Simulation summary

| formula | symmetry | system | functional | result |
|---|---|---|---|---|
| BaCoZn3 | Pm-3m | - | GGA-PBEsol | calculated band gap 0.0 eV |
| monoclinic Cu2HgSnSTe3 | Cm | uniaxial strain ∥ [010]: +2% | BEEF-vdW | average DOS within approximately ±0.2 eV of the Fermi level 0.065 states/eV per atom |